Simulation summary

With ωB97X-D3(BJ), we obtain for the vapor-phase ligand metathesis of WF$_6$ with TiCl$_4$ giving WClF$_5$ and TiCl$_3$F a W-Cl distance (new bond, first product) of 2.26 Å, a W–Cl Mayer bond order in the first product (new bond) of 1.21, a Hirshfeld stockholder charge on the first product's tungsten atom of 0.91 e, a length of the newly formed Ti–F bond in the second product of 1.73 Å, a Mayer bond order of the new Ti-F bond in the second product of 1.03 and a Hirshfeld charge of the titanium atom in the second product of 0.52 e.